{"compound": "Ca2PbI6 (calcium lead iodide)", "space_group": "P-31m, #162", "system": "neutral Ca vacancy, 27 atoms per supercell", "method": "r2SCAN+rVV10", "calculated widest gap in the density of states around E_F [eV]": 3.547, "calculated HOMO-LUMO energy gap ΔE_HL [eV]": 0.000}
{"compound": "pyrite-type PtN2", "system": "Te substitutional on Pt, on 1 of 8 sublattice sites", "method": "HSE06", "calculated widest gap in the density of states around E_F [eV]": 0.864, "calculated HOMO-LUMO energy gap ΔE_HL [eV]": 0.584}